DFT results

Q: What does transition-state theory on r²SCAN+rVV10 give for the reaction N-H* + MoO2Cl2 → N-MoO2Cl* + HCl (first ligand exchange) on aminated monoclinic HfO2(001), with 3.8 bridging NH2 and 3.8 bridging OH per nm² (1.06 nm² cell) (remark: this method missed its lab check on barriers; a higher saddle may lie on the way; a lower path may exist; the products lie above the transition state)?
A: The common logarithm of the rate constant in s⁻¹ for the adsorbed reactant to cross the barrier at 100 °C is -6.7, the common logarithm of the rate constant in s⁻¹ for the adsorbed reactant to cross the barrier at 200 °C is -2.4, the common logarithm of the rate constant in s⁻¹ for the adsorbed reactant to cross the barrier at 300 °C is 0.4 and the common logarithm of the rate constant in s⁻¹ for the adsorbed reactant to cross the barrier at 400 °C is 2.4.